Formula	Space group	Case	Theory	Remark	Result
Si–Si backbond rupture by NH2O⁻ in an aqueous medium at a Si(100) site modeled as SiHF-Si on an edge of a Si10 cage with H termination	-	3 additional explicit H₂O, etchant at 1 mol L⁻¹, associative reaction path	ωB97M-V/SMD//B3LYP-D4	this method missed its lab check; no saddle was found, so a constrained structure stands in for it	electronic energy of the first transition state relative to the separated reactants (Si-O forms) -38.6 kJ/mol
In replacing Hf near the interface of an amorphous HfO2 layer on amorphous InGaZn4O7	-	layer: amorphous HfO2, distance from interface 2: 0.6 Å, bonded atoms: 7 O	HSE06 hybrid DFT	one site in one model; shallow levels aren't counted	stable charge with the Fermi level at the VBM of amorphous InGaZn4O7 1 e; stable charge with the Fermi level at the CBM of amorphous InGaZn4O7 -1 e
amorphous In-Ga-Zn oxide (In:Ga:Zn = 2:1:1)	-	Ga atom (neighbours O at 1.91, 1.93, 1.95 and 2.05 Å; H at 1.59 Å; nearest metal Ga at 3.00 Å; 1.59 Å from the defect) at an O vacancy holding one H (charge -1; as H on metal; the missing O was bonded to 1 In, 1 Ga and 1 Zn; nearest metals Zn at 1.5 Å, Ga at 1.8 Å, In at 2.0 Å, Ga at 2.7 Å and Zn at 3.5 Å)	r2SCAN meta-GGA	not checked against measurements; a learned potential made the glass; the structure isn't a minimum in HSE06; it may ionize in a larger cell; metals trap two of the electrons, and in HSE06 such forms are almost never as stable as charge +1; without the cell's charged background, about 0.2 eV higher per unit of positive charge; with the core hole its sign may differ	initial-state Ga 1s binding-energy shift (relative to its element's mean in the defect-free film) -0.35 eV; initial-state Ga 1s binding-energy shift (relative to the same atom without the defect) -0.77 eV
non-crystalline Ga-Zn oxide of metal composition Ga:Zn = 1:2	-	O atom (neighbours Ga at 1.86 Å (which has 4 O), Ga at 1.88 Å (4 O), Zn at 2.02 Å (4 O); 3.78 Å from the defect) at an O vacancy (charge 0; the missing O was bonded to 1 Ga and 2 Zn; nearest metals Zn at 1.4 Å, Ga at 1.5 Å, Zn at 2.2 Å, Ga at 3.2 Å and Ga at 3.5 Å), broadening = 1 eV, energy calibrated to expt. ZnO peak	r2SCAN with half a core hole	such values missed their lab check; a learned potential made the glass	onset of the O K-edge absorption (where the cross-section reaches 0.25 Mb) 532.72 eV; centroid of the O K-edge absorption (over 528 to 548 eV) 539.01 eV; peak energy of the O K-edge absorption (1st of 2 peaks) 537.4 eV; peak energy of the O K-edge absorption (2nd of 2 peaks) 545.4 eV
amorphous La2Si2O7	-	one H2 molecule	transition-state theory on r2SCAN+rVV10	not checked against measurements; a learned potential made the glass; uncertain by an order of magnitude or more; a real film may be far more permeable; in some cells a lower path may be missing, or the barrier is only a lower bound for its path, or a structure isn't fully relaxed, or the top is approximate, as no saddle converged	log10 of the permeability in mol/(m s Pa) (dilute gas, 25 °C, median over 5 cells) -31.5; log10 of the permeability in mol/(m s Pa) (dilute gas, 200 °C, median over 5 cells) -24.8; log10 of the permeability in mol/(m s Pa) (dilute gas, 400 °C, median over 5 cells) -21.3; log10 of the permeability in mol/(m s Pa) (dilute gas, 900 °C, median over 5 cells) -17.7
HNMe2 adsorbed on hydroxylated monoclinic ZrO2(001), with 7.5 bridging OH per nm²	-	undissociated, 0.93 molecules/nm²	r2SCAN+rVV10	-	shortest bond from adsorbate N to surface Zr 2.50 Å; largest change in C-N bond length on adsorption 0.022 Å
Co_4 on Si(111):CH3, one CH3 per outermost Si atom	-	most stable configuration found, no reaction with the surface	rev-vdW-DF2	the same calculation in r2SCAN+rVV10 missed its lab check; may include a change of the surface itself; an atom lies within the surface; the lowest form lies wholly beneath the top layer; its magnetic state differs between methods; the flat form isn't level	binding energy per atom against isolated adatoms (positive if bound) 0.70 eV; energy to detach one atom as an isolated adatom 1.17 eV; energy per atom relative to the bulk metal 0.85 eV; binding energy per atom against free atoms (positive if bound) 4.32 eV; energy to split into adsorbed clusters of 2 and 2 atoms 1.91 eV
(101)-oriented alpha-cristobalite SiO2 with 4.9 Q3 Si-OH surface sites per nm²	-	loss peak (mostly the symmetric C-H stretch of CH3 bonded to O) in the infrared difference spectrum (after less before, reacting groups only, field normal to the surface, 20 cm-1 line width) of the step O-Hf(OMe)3* → O-HfH(OMe)2* + H2C=O (earlier: Hf(OMe)4 monomer binds at O-H and loses OMe as MeOH), cell area 1.6 nm²	r2SCAN+rVV10	not checked against measurements; the product may have lower forms	infrared intensity lost (per cell, as that of one line of the same height) 72 km/mol
P-4m2 phase of GaAlAs2 with cadmium substituted for 6.25% of its gallium atoms (6.8×10²⁰ dopants per cm³)	-	ordered alloy, neutral dopants in a periodic supercell, undoped r2SCAN lattice parameters, without SOC	HSE06 on r2SCAN geometries	not checked against measurements	shift on doping of the lowest level into which the conduction band edge splits 0.035 eV; spectral weight of the lowest level into which the conduction band edge splits 71 %; shift on doping of the second-lowest level into which the conduction band edge splits 0.248 eV; spectral weight of the second-lowest level into which the conduction band edge splits 16 %; shift on doping of the third-lowest level into which the conduction band edge splits 0.522 eV; spectral weight of the third-lowest level into which the conduction band edge splits 8 %
non-crystalline In-Ga oxide of metal composition In:Ga = 1:5	-	Ga atom (bonded to 5 O at 1.88 to 2.04 Å), non-defective cell, melt-quench realization 3	LAK on r2SCAN geometries	such values missed their lab check; a learned potential made the glass	quadrupole coupling C_Q of ⁷¹Ga 16.5 MHz
non-crystalline In-Zn oxide of metal composition In:Zn = 2:1	-	O atom (bonded to 2 In and 2 Zn; 3.01 Å from the defect) at an O vacancy holding one H (charge -1; as H on metal; the missing O was bonded to 2 In and 2 Zn; nearest metals Zn at 1.8 Å, In at 1.8 Å, Zn at 2.3 Å, In at 2.3 Å and Zn at 3.3 Å)	r2SCAN meta-GGA	such values missed their lab check; a learned potential made the glass; the structure isn't a minimum in HSE06; it may ionize in a larger cell; metals trap two of the electrons, and in HSE06 such forms are almost never as stable as charge +1	quadrupole coupling C_Q of ¹⁷O 2.67 MHz; field-gradient asymmetry η 0.12
rutile tin dioxide	P42/mnm	zinc substitutional on tin complexed with an antimony substitutional on tin (Zn_Sn–Sb_Sn), lowest formation energy configuration for each q	HSE06 hybrid DFT	the supercell may bias an open shell's anisotropy; not checked against measurements	transition level above the valence band top at a hydrostatic volume change of -1.5% (+1/0) 0.475 eV; transition level above the valence band top at a hydrostatic volume change of +1.5% (+1/0) 0.498 eV; transition level above the valence band top at -2% biaxial strain in the (001) plane (+1/0) 0.511 eV; transition level above the valence band top at +2% biaxial strain in the (001) plane (+1/0) 0.473 eV; transition level above the valence band top at -1% strain under uniaxial stress along [100] in the most favourable orientation (+1/0) 0.495 eV; transition level above the valence band top at +1% strain under uniaxial stress along [100] in the most favourable orientation (+1/0) 0.492 eV
Al–N(CH3)2 bond cleavage in Al(N(CH3)2)F2* to AlF2* + N(CH3)2* on the Al-terminated (110) surface of D023-ZrAl3	-	-	RPBE//rev-vdW-DF2	this method puts whole depositions too far uphill	reaction energy (each species adsorbed separately) 0.00 eV
an O vacancy with added 2 H near the interface of SiO2 on the polar faces of 4H-SiC (model 3)	-	0.8 Å into the amorphous SiO2 from interface 1, the Si face, (0001), of 4H-SiC against SiO2	TASK	one site in one model; the same calculation in HSE06 missed its lab check	transition level above valence band of 4H-SiC (+2/0) 0.42 eV
gas-phase ion-pair formation e⁻ + InCl2(iPr-amd) → InCl2⁻ + iPr-amd⁺ (rearranged) + e⁻	-	iPr-amd: N,N'-diisopropylacetamidinato	ωB97M-V//ωB97X-D3(BJ)	not checked against measurements	thermochemical threshold energy at 0 K 5.89 eV
polar orthorhombic (Pca21) ZrO2 with Sn on 6.25% of the cation sites	-	(111) film at 0% biaxial strain, one quasi-random Zr30Sn2O64 cell, lowest unconstrained path found for polarization reversal in 32 formula units	DFT-LDA	not checked against measurements	switching barrier 34.4 meV per formula unit
clean (111)-oriented iridium surface	-	recoil ejection of Ir from the surface, θ = 25° from the outward normal, φ random over open azimuths, highest atom Ir with 9 Ir-Ir surface bonds, ER = 12.25 eV, 0.76 nm² cell, T = 0 K, one trajectory	r2SCAN molecular dynamics	-	magnetic moment within the Ir's atomic spheres (at 162.77 fs) 2.35 μB; magnetic moment within the Ir's atomic spheres (at 217.99 fs) 2.48 μB; magnetic moment within the Ir's atomic spheres (at 305.66 fs) 2.53 μB
fluorinated monoclinic ZrO2(-111), with 18.0 F per nm²	-	top Zr atom (originally bonded to 6 F; already out on the surface, 6.4 Å from its lattice site) carrying 2 I (the surface has 2 F fewer), in a rebuilt form of the surface, 1.33 nm² cell	r2SCAN+rVV10	a state may be metastable; the surface has many rebuilt forms, and lower ones may exist; the surface is metastable, as it has a lower form	Bader charge of the Zr atom 2.49 e; total Bader charge of the ligands -1.03 e; outward displacement of the Zr atom 0.01 Å; length of the Zr atom's shortest bond to the surface 2.19 Å; number of the Zr atom's remaining bonds to the surface 3
gas-phase dissociative ionization e⁻ + TiCpF2 → TiF2 + Cp⁺ + 2 e⁻	-	-	CCSD(T)//ωB97X-D3(BJ)	not checked against measurements	thermochemical threshold energy at 0 K 12.78 eV
gaseous Al(NMe2)	-	name: (dimethylamido)aluminium	binary-encounter-Bethe (BEB) theory on G0W0 levels//ωB97X-D3(BJ)	not checked against measurements	total electron-impact ionization cross section at 10 eV 0.752 Å²; total electron-impact ionization cross section at 12 eV 1.68 Å²; total electron-impact ionization cross section at 15 eV 3.16 Å²; total electron-impact ionization cross section at 20 eV 5.92 Å²; total electron-impact ionization cross section at 30 eV 9.52 Å²; total electron-impact ionization cross section at 50 eV 12.0 Å²
Ni located at the Σ7 (0001) twist grain boundary of hcp Ru	-	one solute per 1.33 nm² of GB, occupying the most loosely packed Ru site	r2SCAN meta-GGA	this method missed its lab check	segregation energy from a substitutional site in bulk Ru (negative if bound) -0.38 eV
GaMe3 adsorbed on hydroxylated α-Al2O3(1-102), with 4.1 terminal OH and 4.1 bridging OH per nm²	-	coverage 0.82 per nm², intact	rev-vdW-DF2//r2SCAN+rVV10	not checked against measurements	adsorption energy (negative if bound) -1.00 eV
diffusion of the pair of substitutional As and a vacancy on Si sites in bulk C54 TiSi2	-	-	DFT (PBEsol)	the same calculation in r2SCAN missed its lab check	migration barrier 0.78 eV
adsorbate-free GaAs(110)	-	neutral O atom on As's site, 1.35 nm² surface cell	r2SCAN+rVV10	this method missed its lab check; includes a rearrangement of the surface	segregation energy from the sixth atomic layer to the top atomic layer (negative if favourable) -1.15 eV; segregation energy from the sixth atomic layer to the third atomic layer (negative if favourable) -0.01 eV; segregation energy from the sixth atomic layer to the fourth atomic layer (negative if favourable) -0.11 eV
hydroxylated monoclinic HfO2(001), with 7.6 bridging OH per nm²	-	surface Hf atom (bonded to 6 O, and to N of the adsorbate; 1.1 Å below the adsorbate-free surface's top heavy atom) beside intact adsorbed pyridine, coverage 0.95 per nm²	PBEsol ΔSCF on r2SCAN+rVV10 geometries	its lab check passed, but had no case like this; less sure for a transition metal in a compound	core-level Hf 4f7/2 binding-energy shift (relative to the substrate's own line) -0.07 eV
MFM capacitor at V = 0 (film: Pca21 Hf0.5Zr0.5O2 (001), both electrodes: TaN (111) with Ta termination)	-	8 cation planes thick, ordered alloy, rock-salt TaN strained to fit the film, abrupt single-domain model, polarization counted from cubic fluorite, with 1/2 O removed and 1/2 F added for each outermost cation at its top interface, polarized away from the top interface, at the interface that the polarization points toward	r2SCAN+rVV10	not checked against measurements	areal density of contacts from the film's O to the electrode's Ta 11.4 per nm²; shortest length of contacts from the film's O to the electrode's Ta 2.02 Å; mean length of contacts from the film's O to the electrode's Ta 2.14 Å; areal density of contacts from the film's Zr to the electrode's Ta 13.9 per nm²; shortest length of contacts from the film's Zr to the electrode's Ta 2.88 Å; mean length of contacts from the film's Zr to the electrode's Ta 3.24 Å
4H-silicon carbide	-	interstitial oxygen complexed with a native carbon interstitial (O_i–C_i), total magnetic moment 1 μB for q = +1 and 0 μB for q = 0	r2SCAN meta-GGA	-	mass-weighted displacement ΔQ between the charge states (+1/0) 2.09 amu^½ Å; largest displacement of an atom between the charge states (+1/0) 0.41 Å
MFM capacitor at V = 0 (film: Pca21 Hf0.5Zr0.5O2 (001), both electrodes: HfN (111) with N termination)	-	d = 8 cation planes, ordered cation sublattice, B1-phase HfN strained to be commensurate with the film, one domain, abrupt junctions, P referred to the cubic fluorite parent phase	LDA on r2SCAN+rVV10 geometries	the same calculation in r2SCAN+rVV10 missed its lab check; the electrode is strained by up to 5.3%; an electrode reconstructed; sensitive to spin; includes any change in the interface's bonding	change in the electron barrier on polarization switching (pointing away from the electrode minus toward it) 0.60 eV
metathesis reaction Nb(C2H5)F4 + Zn(C2H5)2 → Nb(C2H5)2F3 + Zn(C2H5)F in the gas phase	-	-	PBE0-D3(BJ)//ωB97X-D3(BJ)	not checked against measurements; the saddle lies below the separated products	activation enthalpy at 298 K (from separated reactants, singlet path) -5.6 kJ/mol
Al0.75Sc0.25N, layered hexagonal, buckling suppressed by constraint, cation-site dopants Mg (4.17%) and Si (4.17%)	-	unstressed, disorder represented by a single Al32Sc12Si2Mg2N48 quasirandom cell	r2SCAN+rVV10	-	mean Bader charge of Al 2.52 e; mean Bader charge of Si 3.13 e; mean Bader charge of Sc 1.88 e; mean Bader charge of Mg 1.70 e; mean Bader charge of N -2.35 e
non-crystalline Ga-Zn oxide of metal composition Ga:Zn = 2:1	-	H atom (neighbours Zn at 1.71 Å (which has 3 O), Ga at 1.84 Å (3 O); nearest O at 2.47 and 2.51 Å) at an O vacancy with one H 3.0 Å away (charge 0; as H on metal; the missing O was bonded to 2 Ga and 2 Zn; the metals nearest to the vacant site are Ga at 1.9 Å, Zn at 2.1 Å, Ga at 2.1 Å, Zn at 3.2 Å and Ga at 3.2 Å)	LAK on r2SCAN geometries	a learned potential made the glass; this form is never the stable one in HSE06	net s spin on the atom (in its PAW sphere) 0.021 electrons
clean monoclinic WO3(001) surface	-	etch step *W + *OH + HBr(g) → *W-Br + H2O(g) (HBr turning OH into H2O; once the site has reacted with 1 HBr), 1.08 nm² surface cell	HSE06-D3(BJ)//r2SCAN+rVV10	not checked against measurements	adsorption energy before reaction (negative if bound) -0.59 eV; reaction energy (from the separated reactants to the separated products) 0.27 eV; reaction energy (from the separated reactants to the adsorbed products, before desorption) -0.69 eV